crystal, symmetry, theory, formation energy [eV/atom]
AgPdO₃, Cmmm, DFT (PBEsol), -0.34
Sc(OH)2Br, P21/m, r2SCAN meta-GGA, -2.03
BaZnSb₂, I4/mmm, r2SCAN+rVV10, -0.75
Ti₂V₃ZnSb₃, P6₃/mcm, DFT (PBE), -0.19
KV4O8, C2/m, r2SCAN+U, -2.49
VW₂Os, P4₂/mmc, r2SCAN meta-GGA, -0.11
Pd₉Se, Cmmm, DFT (PBE), -0.06
SmPdTl, P6̄2m, DFT (PBE), -0.65
Ca₆NiCdSn, Immm, r2SCAN meta-GGA, -0.30
CsMnHfAsS₂, Cmcm, r2SCAN+rVV10, -1.31
U₄CN₃, Pm3̄m, r2SCAN meta-GGA, -1.21
MnRu₂O₆, P3̄1m, r2SCAN+U, -1.42